[MACE-MPA-0 (machine-learned potential)] Ta2CoAl3 in R-3m: formation enthalpy = -0.41 eV/atom
[DFT-LDA] tetragonal Zr2HfIn3 in P4/mmm, tetragonal: formation enthalpy = -0.39 eV/atom
[SevenNet-0 (machine-learned potential)] Fe2Ni2Al in R-3m: formation enthalpy = -0.30 eV/atom
[MACE-MPA-0 (machine-learned potential)] TlSbTeO6 in P312: formation enthalpy = -1.34 eV/atom
[SCAN] rhombohedral TaS2H in R3m, rhombohedral (remark: doubtful: it includes the strain energy of another functional's geometry): formation enthalpy = -0.99 eV/atom
[DFT-LDA] trigonal Sc3Te2Se in P-3m1, trigonal: formation enthalpy = -1.42 eV/atom
[DFT (PBEsol)] tetragonal Hf6Ga2C in P4/mmm, tetragonal: formation enthalpy = -0.41 eV/atom
[rMS-RPBEl] tetragonal CoRh2Pt in I-4m2, tetragonal (remark: doubtful: it includes the strain energy of another functional's geometry): formation enthalpy = -0.04 eV/atom
[r2SCAN+SOC] tetragonal AgY2ScC in P4/mmm, tetragonal: formation enthalpy = -0.41 eV/atom
[SCAN] orthorhombic KRbMg2Ag2Te4 in C222, orthorhombic: formation enthalpy = -0.86 eV/atom
[PET-MAD-S 1.6 (machine-learned potential)] Cd5HgS6 in P3m1: formation enthalpy = -0.73 eV/atom
[PET-MAD-S 1.6 (machine-learned potential)] rhombohedral Pb7Si3C4 in R3m, rhombohedral: formation enthalpy = 0.83 eV/atom
[r2SCAN meta-GGA] trigonal RaMgBiH in P3m1, trigonal: formation enthalpy = -0.75 eV/atom
[r2SCAN meta-GGA] trigonal Lu3TeS2 in P-3m1, trigonal: formation enthalpy = -1.80 eV/atom
[DFT (PBEsol)] tetragonal ScZr2Al in I4/mmm, tetragonal: formation enthalpy = -0.28 eV/atom
[vdW-DF-cx] Mo4C3 in Cmmm (remark: doubtful: it includes the strain energy of another functional's geometry): formation enthalpy = -0.10 eV/atom